r2SCAN+rVV10 gives a bilayer of α-In2Se3 (fourfold side up) on α-In2Se3 (fourfold side down) midway between AbBcA BaCcB and AbBcA CbAaC stacking (stacking listed bottom to top, anions in uppercase, under an out-of-plane electric field D/ε0, positive pointing up, fixed atomic positions) (remark: not checked against measurements) an energy relative to AbBcA BaCcB stacking at 2 V/nm of 22.12 meV per unit cell.